formula & symmetry & system & functional & computed E_g (direct) [eV] \\
\hline
Rb2MgCdF6 & Fm-3m & (110) surface plane, t_film = 11.9 Å & r²SCAN+D3(BJ)-ATM & 3.442 \\